Calculated properties

Formula; Space group; Functional; Remark; Result
Ca3La3Si4; Amm2; r²SCAN; -; "states at the Fermi level per eV per atom of its element (Ca 3d) 0.30; states at the Fermi level per eV per atom of its element (La 5d) 0.58; states at the Fermi level per eV per atom of its element (La 4f) 0.057; states at the Fermi level per eV per atom of its element (Si 3p) 0.23"
monoclinic C7H7Br; P21, #4; r²SCAN+rVV10; -; "energy above hull 122 meV/atom; cohesive energy 4.83 eV/atom; density 1.82 g/cm³"
CeCoGa; C2/m; r²SCAN; -; resistivity times mean free path along worst axis 32.5 ×10⁻¹⁶ Ω m²
Sr2AlO4; I4/mmm; r²SCAN; -; "field gradient Vzz (Sr) -2.01 ×10²¹ V/m²; field gradient's asymmetry (Sr) 0.00; quadrupole coupling size (Sr) 14.8 MHz; highest NQR line (Sr) 2.47 MHz; field gradient Vzz (Al) -0.39 ×10²¹ V/m²; field gradient's asymmetry (Al) 0.00"
orthorhombic Cr5CoRh6; Immm, #71; r²SCAN; -; "mean Bader basin volume (Cr) 10.2 Å³; mean Bader basin volume (Co) 11.0 Å³; mean Bader basin volume (Rh) 16.3 Å³"
monoclinic Li3Cu2FeO6; C2/m, #12; r²SCAN+U; -; "energy above hull 26 meV/atom; density 4.74 g/cm³"
cubic LaYAgAl; F-43m, #216; r²SCAN; -; "electrons per atom (filled shells, La 5d) 2.4; band centre from the Fermi level (filled shells, La 5d) -1.97 eV; electrons per atom (filled shells, La 4f) 0.1; band centre from the Fermi level (filled shells, La 4f) -1.30 eV; electrons per atom (filled shells, Y 4d) 1.8; band centre from the Fermi level (filled shells, Y 4d) -1.82 eV"
monoclinic Na3SmDy2Se6; C2/m, #12; r²SCAN+rVV10; 4f levels left out; "energy above hull 1 meV/atom; density 5.55 g/cm³"
rhombohedral Y8C3OS4; R-3m, #166; r²SCAN; -; "interband ε2 (0.5 eV) 5.7; interband ε2 (0.75 eV) 1.3; interband ε2 (1 eV) 0.75; interband ε2 (1.25 eV) 0.50; interband ε2 (1.5 eV) 0.75; interband ε2 (2 eV) 4.5"
SrRu4As12 skutterudite; -; r²SCAN; -; "mean Bader basin volume (Sr) 17.6 Å³; mean Bader basin volume (Ru) 16.9 Å³; mean Bader basin volume (As) 19.0 Å³"
monoclinic C12H12O4; C2/m, #12; r²SCAN+rVV10; -; "electron density of states mass 6.7 m_e; effective density of conduction states at 300 K 4.4e+20 per cm³; distance to the next conduction band 0.32 eV; hole mass 9.6 m_e; hole density of states mass 11 m_e; effective density of valence states at 300 K 9.7e+20 per cm³"
HfPtCuIn; F-43m; r²SCAN; -; "elastic constant (C11) 180 GPa; elastic constant (C12) 154 GPa; elastic constant (C44) 80.5 GPa"
Na3Ga3GeO8; R-3m; r²SCAN; -; "field gradient Vzz (Na) -1.38 ×10²¹ V/m²; field gradient's asymmetry (Na) 0.50; quadrupole coupling size (Na) 3.46 MHz; highest NQR line (Na) 1.80 MHz; field gradient Vzz (Ga) 3.43 ×10²¹ V/m²; field gradient's asymmetry (Ga) 0.22"
monoclinic Rb2TiF8; C2/m, #12; r²SCAN; -; "field gradient Vzz (Rb) -3.44 ×10²¹ V/m²; field gradient's asymmetry (Rb) 0.99; quadrupole coupling size (Rb) 11.1 MHz; highest NQR line (Rb) 6.41 MHz; field gradient Vzz (Ti) 1.69 ×10²¹ V/m²; field gradient's asymmetry (Ti) 0.16"
orthorhombic FrPH4; Cmcm, #63; r²SCAN; -; volume 22.9 Å³ per atom
monoclinic ZnNi2O4; Cm, #8; r²SCAN+U; -; volume 9.9 Å³ per atom